First-principles data

triclinic Pt3Ag2Cu2 intermetallic in #2 by HSEsol -> calculated bandgap energy 0.00 eV
Mg2Sc2Zr intermetallic, slab model of the (001) surface, thickness t ≈ 11 Å (ordered-cell indices), Hg substitution at the outermost Mg sites by MVS -> WF 3.82 eV
Ga2Al2P3As in Pm, neutral P vacancy (site 3 of 3), 32-atom cell, from the pure elements by TM (remark: doubtful: it includes the strain energy of another functional's geometry) -> ΔEf 3.90 eV
La3B4 in Immm, neutral B vacancy (site 2 of 2), 35-atom cell, B-rich by r2SCAN -> ΔEf 3.03 eV
La6AuGa in C2/m, In substituting for Ga, 1 in 4 by MS1 (remark: doubtful: it includes the strain energy of another functional's geometry) -> substitutional energy 0.15 eV
monoclinic TiV2NbO8 (titanium vanadium niobium oxide) in #6 by r2SCAN -> mean density of states in a window of roughly ±0.4 eV centred on EF 0.234 states/eV per atom, spin polarization around the Fermi energy 97.92 %, max. atomic spin moment ms 1.395 μB
FeCo3Al2 in P4/mmm by PBEsol+DMFT -> largest lasting magnetic moment of any d shell in the paramagnetic regime 2.552 μB, maximum instantaneous local moment of a d shell 2.768 μB
tetragonal Cs2SnCl2At2(100) surface in #139, 11.1-Å-thick slab by HSE06 -> calculated bandgap energy 2.68 eV
Nb2WMo8 in C2/m, (001) surface, 13.6 Å film by PBEsol -> surface formation energy 3.44 J/m^2
Mg3Ag2Ga9 in C2/m, (010) surface, 9.6 Å film by WC -> WF 4.26 eV
monoclinic Ti3Ni4Ge2Si2 in #12, Zn_Ni, sublattice concentration 1/12 by HSE06 -> substitutional energy 1.66 eV
trigonal Hf6CO2 in #162 by HSE06 -> formation energy from the elements -1.38 eV atom⁻¹